{"compound": "the first intermediate in the aqueous cleavage of the Si-N bond of SiF3-N(SiH3)2 (a cluster model of silicon nitride) by HF", "system": "3 further explicit waters, etchant at 1 mol/L, associative path; at this point: adduct", "method": "B3LYP-D4/C-PCM", "internuclear distance of the scissile Si–N bond to the leaving group [Å]": 1.731}
{"compound": "monoclinic hafnium oxide", "system": "N–N complex (N_i–N_i), charge +1, spin 1/2, about C1 symmetry, nucleus: O with 3 Hf at 2.04 to 2.12 Å, 2.53 Å from the atom with the most spin", "method": "HSE06", "remark": "this charge is never the stable one", "smallest-magnitude principal value of the ¹⁷O hyperfine tensor [MHz]": -5.80, "principal component of A(¹⁷O) with the second-largest magnitude [MHz]": -5.93, "largest-magnitude principal value of the ¹⁷O hyperfine tensor [MHz]": -18.7, "core correction A1c to the ¹⁷O Fermi-contact hyperfine coupling [MHz]": 3.28}
{"compound": "cation-codoped polar orthorhombic HfO2 containing Ca (6.25% of cation sites) and Mo (6.25% of cation sites)", "system": "stress-free, one quasi-random Hf28Ca2Mo2O64 cell, uniform polarization reversal through the tetragonal structure", "method": "r2SCAN+rVV10", "remark": "this method missed its lab check; real films switch at far lower fields", "intrinsic coercive field for forward switching, from the steepest slope of the energy path [MV/cm]": 9.3, "ideal coercive field from the steepest point of the switching energy profile, backward [MV/cm]": 11.1}
{"compound": "OH-terminated amorphous Al2O3 (7.2 OH nm⁻²)", "system": "reaction O-H* + MoO2Cl2 → O-MoO2Cl* + HCl at a full inhibitor layer of benzotriazole (bound by benzotriazole + OH* → C6H4N3* + H2O; 3.6 per nm²), 1.11 nm² cell, gas at 10 Pa", "method": "transition-state theory on optB88-vdW//r2SCAN+rVV10", "remark": "not checked against measurements; one patch of a glass that a learned potential made; the slab has a lower form; with estimated vibrations", "Arrhenius activation energy of the surface reaction starting from the adsorbed state at 400 °C [eV]": 1.38, "common logarithm of the forward reaction rate coefficient (per second, from the adsorbed state) at 400 °C": 1.0, "log10 of the backward rate constant (s⁻¹) at 400 °C": 8.9, "Arrhenius activation energy for desorption of the gaseous product at 400 °C [eV]": 0.53, "log10 of the first-order rate constant for desorption of the gaseous product in s⁻¹ at 400 °C": 12.1, "log10 of the reactive sticking probability at 400 °C": -12.0}
{"compound": "an adlayer of atomic N on Si-terminated hexagonal MoSi2(10-11)", "system": "1.07 nm² cell", "method": "RPBE//rev-vdW-DF2", "remark": "not checked against measurements; the surface itself rearranges; a forced packing, past saturation", "average formation energy per adsorbate with respect to N2 gas, 15.0 adsorbates/nm² [eV]": -0.18}
{"compound": "gas-phase oxidative-addition pathway from CuCl + CH4 to CuH(CH3)Cl", "method": "ωB97M-V//ωB97X-D3(BJ)", "remark": "this method missed its lab check on transition metals' reaction enthalpies; a species has a lower, rearranged form", "enthalpy change of the reaction at 298 K [kJ mol⁻¹]": 270.0, "reaction Gibbs energy ΔrG at 100 °C and 1 bar [kJ mol⁻¹]": 299.1, "reaction Gibbs energy ΔrG at 200 °C and 1 bar [kJ mol⁻¹]": 307.0, "reaction Gibbs energy ΔrG at 300 °C and 1 bar [kJ mol⁻¹]": 314.6, "reaction Gibbs energy ΔrG at 400 °C and 1 bar [kJ mol⁻¹]": 321.8}
{"compound": "GaAs (F-43m) with Ge on 3.12% of the Ga sites (6.9×10²⁰ cm⁻³)", "system": "periodic array of neutral dopants, at the undoped r2SCAN lattice, no spin-orbit coupling", "method": "LAK on r2SCAN geometries", "remark": "not checked against measurements; the conduction band edge is ill-defined", "shift of the lowest split CBM level upon doping [eV]": -0.284, "CB-edge spectral weight in the lowest split level [%]": 48, "ΔEC on doping, 2nd-lowest sublevel of the split edge [eV]": 0.073, "fraction of conduction-band-edge spectral weight in the second lowest of the split levels [%]": 49}
{"compound": "Cu (111), bare", "system": "HfCl4 adsorbed on a full inhibitor layer of acetic acid (bound by AcOH → C2H3O2* + ½ H2; 6.7 per nm²), less one molecule per cell,, 1.48 nm² cell", "method": "transition-state theory on optB88-vdW//r2SCAN+rVV10", "remark": "not checked against measurements; the inhibitors move aside, over an unknown barrier; with estimated vibrations", "activation energy for molecular desorption from the Arrhenius equation at 250 °C [eV]": 2.02, "common logarithm of k_des in s⁻¹ for the molecularly adsorbed species leaving intact at 150 °C": -7.2, "common logarithm of k_des in s⁻¹ for the molecularly adsorbed species leaving intact at 250 °C": -2.6, "common logarithm of k_des in s⁻¹ for the molecularly adsorbed species leaving intact at 350 °C": 0.5}
{"compound": "gas-phase ligand exchange between Al(CH3)3 and Si2H6 to form AlH(CH3)2 and CH3SiH2SiH3", "method": "PW6B95-D3(BJ)//ωB97X-D3(BJ)", "remark": "not checked against measurements", "enthalpy change of the reaction at 298 K [kJ mol⁻¹]": 4.8}
{"compound": "amorphous InGaZnO4 of low density (5.53 g/cm³)", "system": "O atom (bonded to 2 In and 1 Ga; 2.85 Å from the defect) at an O vacancy holding one H (charge +1; as H on metal; the missing O was bonded to 2 In and 1 Ga; nearest metals In at 2.0 Å, In at 2.2 Å, Ga at 2.9 Å, Ga at 3.1 Å and Zn at 3.2 Å)", "method": "HSE06 on r2SCAN geometries", "remark": "such values missed their lab check; a learned potential made the glass", "nuclear quadrupole coupling constant C_Q of ¹⁷O [MHz]": 4.91}
{"compound": "gaseous ScBr3", "system": "name: scandium tribromide", "method": "ωB97X-D3(BJ)", "central atom–ligand distance d(Sc–Br) [Å]": 2.411, "angle Br-Sc-Br [deg]": 120}
{"compound": "gas-phase reaction SiEt(OMe)3 → Si(OMe)3 + Et", "method": "ωB97M-V//PBE0-D3(BJ)", "bond dissociation enthalpy at 298 K [kJ mol⁻¹]": 396.8, "Gibbs energy change on reaction at 298 K and 1 bar [kJ mol⁻¹]": 340, "Gibbs energy change on reaction at 500 K and 1 bar [kJ mol⁻¹]": 300, "Gibbs energy change on reaction at 700 K and 1 bar [kJ mol⁻¹]": 261}